Calculations on a free-standing (111) film of 6 cation layers cut from polar orthorhombic (Pca21) Hf0.5Zr0.5O2 (polar axis c, Hf and Zr in alternate planes, with 1 × (OH⁻ added on the positive face and H⁺ added on the negative face), doped with 1 La for Hf and 1 interstitial H per 45 Å² cell, dopants in the outermost cation layer at the polarization's positive face) with r²SCAN+rVV10 (remark: not checked against measurements) yield a mean La ECoN of 6.0, an average La–ligand distance in the first coordination shell of 2.425 Å, a ⟨q_Bader⟩ of La of 2.19 e, a smallest La-to-H distance r_min of 4.13 Å and an average change in the vectors between bonded atoms far from any dopant of 0.00 Å.
With DFT-HSE06, we obtain for Ca(Y)-Hf(Y) in bixbyite yttria (charge -1, spin 1/2, on the Y site with 6 O at a mean 2.28 Å and the Y site with 6 O at a mean 2.28 Å, about C1 symmetry, nucleus: Hf with 6 O at 2.06 to 2.20 Å, part of the defect, 3.53 Å from the atom with the most spin) (remark: hardly checked against measurements for such a metal; the isotropic part lacks core polarization) an A_iso(¹⁷⁷Hf) of 10.0 MHz and an axial part (A∥ − A_iso)/2 of the ¹⁷⁷Hf hyperfine tensor of 0.14 MHz.
With BEEF-vdW on rescaled rev-vdW-DF2 geometries, we obtain for near-surface outward diffusion of atomic B in the Si-terminated NbSi2(10-12) slab (boron at 1.0 atoms per nm², moving from its lowest energy minimum at depths of 2.15 to 4.3 Å to its lowest at depths up to 2.15 Å) (remark: not checked against measurements; the saddle leads to a state with a displaced host atom) an overall energy barrier without zero-point correction of 1.36 eV.
With G0W0@ωB97X-D3(BJ)//ωB97X-D3(BJ), we obtain for gaseous Ir(OAc)3 (name: tris(acetato)iridium) (remark: not checked against measurements) a vertical ionization energy from occupied level 13 (counted from the HOMO, degenerate levels as one) of 16.2 eV, a vertical ionization energy from occupied level 14 (counted from the HOMO, degenerate levels as one) of 16.5 eV, a vertical ionization energy from occupied level 15 (counted from the HOMO, degenerate levels as one) of 17.0 eV, a vertical ionization energy from occupied level 16 (counted from the HOMO, degenerate levels as one) of 18.6 eV, a vertical ionization energy from occupied level 17 (counted from the HOMO, degenerate levels as one) of 24.4 eV and a vertical ionization energy from occupied level 18 (counted from the HOMO, degenerate levels as one) of 30.4 eV.
Calculations on the band of the C-H stretch of CH bonded to two C and Co (2 modes per cell) at the reacting site after the step aniline → NHPh* + H* (aniline dissociates at a bond to H) on bare cobalt (0001) substrate (cell covering 0.8 square nanometres) with rev-vdW-DF2 (remark: such values missed their lab check in r2SCAN+rVV10; the product may have lower forms) yield a harmonic band position averaged over modes with intensities as weights of 3067 cm^-1.
Calculations on an I atom (in I3Ti; bonded to Ti, and to 3 Mo of the surface; one of 3 alike) of reacted TiI4 (split into I3Ti (on Mo) and I (on Mo)) on bare Mo(110) slab (adsorbed at an areal density of 0.89/nm²) with r²SCAN ΔSCF on r²SCAN+rVV10 geometries (remark: its lab check passed, but had no case like this; other products may be lower) yield a BE(I 3d5/2) relative to the Fermi edge with single-line experimental calibration of 620.51 eV.
With DD-r²SCAN, we obtain for P(Si)-Y(Hf) in zircon-type hafnium orthosilicate (energetically preferred configuration in each charge state) (remark: not checked against measurements) a lowest eigenvalue of the elastic dipole tensor in charge state 0 (positive for lattice expansion) of 6.0 eV, a P_2 (q = 0), elastic dipole tensor eigenvalue with P_1 ≤ P_2 ≤ P_3 (positive for expansion) of 11.4 eV and a largest principal value of the elastic dipole tensor in charge state 0 (positive for lattice expansion) of 11.5 eV.
Calculations on Ba-doped monoclinic HfO2 (P21/c) with Ba on 6.25% of cation sites and charge-compensating vacancies on 3.12% of O sites (polar-phase (001) in-plane lattice, ε_∥ = -2%, this phase in its lowest-energy epitaxial orientation, single quasirandom Hf30Ba2O62 supercell) with DFT-PBEsol (remark: not checked against measurements; the monoclinic phase is strongly distorted) yield a smallest pseudocubic lattice constant of 4.916 Å, an intermediate pseudocubic lattice constant of 5.168 Å and a max(a_pc, b_pc, c_pc) of 5.445 Å.
Calculations on the reaction Si-O + H2 → Si-H + H-O of one molecule with one Si-O bond in densified SiO2 glass (avg. over 3 typical bond sites) with r²SCAN on r²SCAN+rVV10 geometries (remark: the same calculation in r2SCAN+rVV10 missed its lab check on reaction energies; the glass is a bond-switching model) yield an energy change on reaction, starting from the free gas and the gas-free glass (negative when favoured) of 1.98 eV.
Calculations on an Os(Hf) center in hafnium mononitride [Fm-3m, #225] (chemical-potential range limited by precipitation of the pure elements or by vacancies forming spontaneously, without other compounds as competing phases) with PBEsol on r²SCAN geometries (remark: not checked against measurements) yield a solution energy of Os under Hf-rich conditions, relative to bulk Os of 5.72 eV and a solution energy of Os under N-rich conditions, relative to bulk Os of 3.82 eV.
Calculations on the second transition state in the aqueous cleavage of the Ge-Ge bond of GeH(GeH3)(OH)-GeH3 (a cluster model of germanium) by OH⁻ with N(CH3)4⁺ (3 further explicit waters, etchant at 1 mol/L, its parts already together, associative path; at this point: Ge-Ge breaks) with ωB97M-V/SMD//B3LYP-D4 (remark: the vibrations don't confirm a saddle) yield a Ge-Ge Wiberg bond order (bond to the leaving group) of 0.09, an IAO net charge q(Ge) of the central atom of 1.01 e and an IAO charge on the leaving Ge of -0.41 e.
Calculations on Al0.75Sc0.25N in the zinc blende structure with calcium occupying 4.17% of the cation sites and oxygen 4.17% of the anion sites (0 GPa, Al34Sc12Ca2N46O2 quasirandom supercell, single configuration) with DFT-PBEsol (remark: not checked against measurements) yield an energy referenced to the wurtzite polymorph of 109.0 meV per formula unit.
With PBEsol ΔSCF on r²SCAN+rVV10 geometries, we obtain for a Zr atom (bonded to 4 N, and to 2 O of the surface) of intact adsorbed Zr(NMe2)4 on clean m-ZrO2(-111) (adsorbed at an areal density of 0.75/nm²) (remark: not checked against measurements; at best metastable, as a reacted form is lower; less sure for a transition metal in a compound) a Zr 3d5/2 chemical shift relative to Zr bonded to 4 N in gaseous Zr(N(CH3)2)4 of 0.42 eV.
Calculations on La(Hf)-La(Hf) in ferroelectric orthorhombic hafnia (charge -1, spin 1/2, about C1 symmetry, nucleus: La with 8 O at 2.22 to 3.01 Å, part of the defect, 6.37 Å from the atom with the most spin) with PBEsol on HSE06 geometries (remark: this charge is never the stable one; the defect's images may have set the spin's place; the electron may be partly the host's own) yield a N↑ − N↓ in the atom's Voronoi cell of 0.000 electrons.
With r²SCAN+rVV10//rev-vdW-DF2, we obtain for the reaction RhCl(CO)2* + O* → RhCl(CO)* + CO2* on Rh(100) (remark: the same calculation in rev-vdW-DF2 missed its lab check; the saddle is only one stage's, and another may be higher; a lower path, on which other bonds change too, may exist; DFT didn't follow the whole path) an E_act vs. separately adsorbed reactants of 1.43 eV.
Calculations on a gain peak (mostly the O-H stretch of OH bonded to two Zn) in the infrared difference spectrum (after less before, reacting groups only, field normal to the surface, 20 cm-1 line width) of the step O-H* + O-SiH3* → (O)2SiH2* + H2 (earlier: SiH3(NiPr2) binds at O-H and loses NiPr2 as HNiPr2) on amorphous InGaZnO4 surface carrying 6.9 × 10¹⁴ OH/cm² (cell covering 1.2 square nanometres) with r²SCAN+rVV10 (remark: not checked against measurements; one small patch, and a learned potential made the glass; the product may have lower forms) yield an IR intensity gain per cell, expressed as a single line of equal peak height of 32 km/mol.
With HSE06 on r²SCAN geometries, we obtain for an O atom (bonded to 4 Zn; 3.36 Å from the defect) at interstitial H (charge -1; as a hydroxyl; nearest metals Zn at 2.2 Å, Zn at 2.4 Å, Zn at 2.4 Å, Zn at 2.4 Å and Zn at 2.7 Å) in amorphous Ga-Zn oxide (Ga:Zn = 1:2) (remark: such values missed their lab check; a learned potential made the glass; metals trap two of the electrons, and in HSE06 such forms are almost never as stable as charge +1; includes a lasting rearrangement of the glass) a C_Q (e²qQ/h) of ¹⁷O of -1.93 MHz.
With HSE06 + one-dimensional multiphonon theory, we obtain for In(Ga)-N(i) in hexagonal gallium(III) nitride (N↑ − N↓ equivalent to 2 μB at q = +1 and 1 μB at q = 0, higher-lying local minimum at q = 0) (remark: the pair isn't bound at some charges; such values missed their lab check badly, and real capture can be far faster) a direct NMP hole capture cross section, 300 K, charge state 0 of 7.5e-20 cm², a direct NMP hole capture cross section, 150 K, charge state 0 of 3.3e-20 cm², a direct NMP hole capture cross section, 450 K, charge state 0 of 1.8e-19 cm², a hole capture coefficient C_p at 300 K by direct multiphonon capture, initial charge state 0 of 7.5e-13 cm³/s and an E_a of the hole-capture cross-section σ_p(T) around 300 K (initial charge state q = 0) of 0.05 eV.
Calculations on an In atom (neighbours O at 2.07, 2.09, 2.16, 2.23, 2.37 and 2.55 Å; nearest metal Ga at 3.20 Å; 3.06 Å from the defect) at interstitial H (charge +1; as a hydroxyl; nearest metals In at 2.5 Å, In at 2.5 Å, In at 2.8 Å, In at 3.0 Å and In at 3.1 Å) in amorphous In-Ga oxide (In:Ga = 2:1) with HSE06 on r²SCAN geometries (remark: such values missed their lab check, which had only other elements; a learned potential made the glass; the sign means little, as η is near 1) yield a quadrupole coupling constant C_Q of ¹¹⁵In of 315 MHz and a quadrupolar asymmetry of 0.90.
With ωB97M-V/SMD//B3LYP-D4 with no outer waters, we obtain for the [Fe(H3SiO4)2(H2O)4] species in an aqueous medium (octahedral, quintet, ligand bound by 2 O, protonated at O ×6; ligand, in any protonation state: silicate) a lowest iron–ligand O Wiberg bond order of 0.18, a highest Wiberg bond order from Fe to the ligand's O of 0.29, a minimum Fe–water Wiberg bond order of 0.10 and a maximum Fe–OH₂ Wiberg bond index of 0.14.
With HSE06 on r²SCAN geometries, we obtain for an O atom (bonded to 3 Ga at 1.86 to 1.93 Å) in amorphous Ga-Zn oxide (Ga:Zn = 5:1) (defect-free, quenched sample 6) (remark: such values missed their lab check; a learned potential made the glass) a C_Q (e²qQ/h) of ¹⁷O of 6.49 MHz.
Calculations on Be(Ga)-Li(Ga) in beta-gallium(III) oxide [C2/m, #12] (charge -2, spin 1/2, on the Ga site with 4 O at a mean 1.84 Å and the Ga site with 6 O at a mean 2.00 Å, about C1 symmetry, nucleus: O with 1 Be at 1.66 Å and 2 Ga at 1.93 Å, 2.6 Å from the atom with the most spin) with r²SCAN on HSE06 geometries yield a ¹⁷O quadrupole coupling constant of 4.40 MHz and a N↑ − N↓ in the atom's Voronoi cell of 0.058 electrons.
Calculations on Hf(Al)-Ti(Al) in wurtzite aluminum nitride [P63mc, #186] (charge 0, spin 1, about C1 symmetry, nucleus: Al with 4 N at 1.87 to 1.90 Å, 5.32 Å from the atom with the most spin) with PBEsol on HSE06 geometries (remark: the isotropic part lacks core polarization) yield a ²⁷Al isotropic hyperfine coupling constant of 13.5 MHz and a ²⁷Al dipolar hyperfine coupling b (A_∥ = a_iso + 2b) of 0.70 MHz.
With DFT-r2SCAN, we obtain for an In atom (bonded to 4 O at 2.05 to 2.12 Å) in amorphous In-Zn-O with In:Zn = 2:1 (no defects, quench #8) (remark: such values missed their lab check, which had only other elements; a learned potential made the glass) a quadrupole coupling constant C_Q of ¹¹⁵In of 227 MHz and a quadrupolar asymmetry of 0.62.